{"formula": "VCr3", "sg": "Cmcm", "case": "(010) surface, 8.0 Å film", "xc": "r²SCAN", "mean density of states in a window of roughly ±0.2 eV centred on EF [states/eV per atom]": 0.866}
{"formula": "tetragonal MgLa4Cu", "sg": "P4/mmm", "case": "gold atom occupying a magnesium lattice site (AuMg), 11.1% Au", "xc": "r²SCAN", "lattice parameter a [Å]": 3.784, "length of lattice vector c [Å]": 12.85, "mean dopant-site bond length (CN = 12) [Å]": 3.500, "change in average atomic volume [%]": -0.924}
{"formula": "tetragonal Sc2MoGa5", "sg": "I4mm", "xc": "GGA-PBEsol", "V/N [Å^3/atom]": 16.3}
{"formula": "trigonal FeCo4", "sg": "P-3m1", "xc": "PBEsol+DMFT", "calculated electronic band gap [eV]": 0.00}
{"formula": "tetragonal Ga4GeSb2Te", "sg": "I-42m", "xc": "r²SCAN", "directionally averaged hole effective mass (harmonic mean) [mₑ]": 0.074}
{"formula": "AuCu3-type UPb3 (111) surface", "case": "10.9 Å film", "xc": "GGA-PBEsol", "remark": "not the ground state; doubtful", "surface energy γ [J/m²]": 0.59}
{"formula": "tetragonal Ta2Nb5", "sg": "I4/mmm", "case": "neutral tantalum vacancy (VTa), 35-atom cell, Nb-rich", "xc": "r2SCAN+SOC", "defect formation enthalpy ΔHf [eV]": 3.02}
{"formula": "trigonal Cs2PbF6", "sg": "P-3m1", "xc": "PET-MAD-S 1.6 (machine-learned potential)", "V/N [Å^3/atom]": 19.9}
{"formula": "monoclinic Sr3Pt7Au2", "sg": "C2/m", "case": "cadmium atom occupying a gold lattice site (CdAu), 1 in 6", "xc": "vdW-DF-cx", "mean density of states in a window of roughly ±0.4 eV centred on EF [states/eV per atom]": 0.514}
{"formula": "ScHfAg4", "sg": "P4/mmm", "xc": "HSE", "calculated electronic band gap [eV]": 0.00}
{"formula": "monoclinic Rb2H2Te (010) surface", "sg": "C2/c", "case": "8.9 Å film", "xc": "SCAN+rVV10", "electron affinity χ [eV]": 1.06}
{"formula": "tetragonal Zr4MoIr3", "sg": "I4/mmm", "case": "ruthenium atom occupying an iridium lattice site (RuIr) (site 2 of 2), 1 in 12", "xc": "AM05", "mean density of states in a window of roughly ±0.4 eV centred on EF [states/eV per atom]": 0.496}
{"formula": "MoSi2-type Au2Al (100) surface", "case": "10.0 Å film", "xc": "HSE", "mean density of states in a window of roughly ±0.2 eV centred on EF [states/eV per atom]": 0.272}
{"formula": "rhombohedral Al4NP3 (11-20) surface", "sg": "R3m", "case": "5.5 Å film", "xc": "r²SCAN", "surface energy γ [J/m²]": 0.86}
{"formula": "orthorhombic NiZn6", "sg": "Cmcm", "case": "cadmium atom occupying a zinc lattice site (CdZn) (next to 2 Ni and 7 Zn), 1 in 24", "xc": "GGA-PBEsol", "ΔE_sub [eV]": 0.17}
{"formula": "ScInS2", "case": "(11-20) surface slab, about 7 Å thick (on the ordered crystal's own axes), with Te for the outermost S", "xc": "HSEsol", "ionization potential [eV]": 5.03}
{"formula": "tetragonal ordered Zr0.8Ti0.2C (110) surface", "sg": "I4/mmm", "case": "9.2 Å film", "xc": "GGA-PBEsol", "mean density of states in a window of roughly ±0.2 eV centred on EF [states/eV per atom]": 0.175}
{"formula": "TaNb2Mo7W", "sg": "Cm", "xc": "r²SCAN", "mean density of states in a window of roughly ±0.4 eV centred on EF [states/eV per atom]": 0.491, "ΔE_mix vs. C2/m TaNb2W8 and C2/m TaNb2Mo8 [meV atom⁻¹]": -0.757}
{"formula": "hexagonal Fe2Co", "sg": "P-6m2", "case": "copper atom occupying a cobalt lattice site (CuCo), 1 in 18", "xc": "r²SCAN", "remark": "doubtful: the cells may be in different spin or electronic states, so their differences needn't come from the stated change", "ΔE_sub [eV]": -25.07}
{"formula": "tetragonal RuSn2 (100) surface", "sg": "I4/mcm", "case": "15.9 Å film", "xc": "vdW-DF-cx", "WF [eV]": 4.39}
{"formula": "orthorhombic YSc2Cu", "sg": "Cmcm", "case": "neutral copper antisite on the scandium site (CuSc), 32-atom cell", "xc": "GGA-PBEsol", "mean density of states in a window of roughly ±0.4 eV centred on EF [states/eV per atom]": 1.171}
{"formula": "trigonal TiPt2Se3Te3", "sg": "P3m1", "case": "chlorine atom occupying a tellurium lattice site (ClTe) (site 3 of 3), 1 in 12", "xc": "r2SCAN+D3(BJ)", "remark": "doubtful: the cells may be in different spin or electronic states, so their differences needn't come from the stated change", "mean density of states in a window of roughly ±0.4 eV centred on EF [states/eV per atom]": 0.359, "spin polarisation near the Fermi level [%]": 31.34, "net spin magnetization integrated over the cell [μB]": 1.43, "largest atomic spin magnetic moment [μB]": 0.565}
{"formula": "tetragonal TiPd8", "sg": "I4/mmm", "xc": "HSE", "calculated electronic band gap [eV]": 0.00}
{"formula": "trigonal ordered Hf0.5Zr0.25Ti0.25Se2", "sg": "P3m1", "xc": "optB88-vdW", "calculated E_gap (HOMO-LUMO) [eV]": 0.087}